Calculated properties

Se_As substitution at an As dangling-bond site (one As, one Ga and one In back-bond) near the Al2O3/As-terminated In0.5Ga0.5As(001) interface, 1.3 Å into the In0.5Ga0.5As from interface 2, the lower As-terminated (001) face of In0.5Ga0.5As against Al2O3 | TASK (remark: one site in one model; shallow levels aren't counted) | stable charge state at the VBM of In0.5Ga0.5As: 0.00 e | favored charge state under n-type-limit conditions, E_F = E_C of In0.5Ga0.5As: -2 e
P-for-In substitution near the interface of pseudomorphic In0.5Ga0.5As on InP(001), 3.8 Å into the InP from interface 1, at a site bonded to 4 P | TASK (remark: one site in one model; shallow levels aren't counted) | stable charge state at the VBM of In0.5Ga0.5As: 2 e | favored charge state under n-type-limit conditions, E_F = E_C of In0.5Ga0.5As: 0.00 e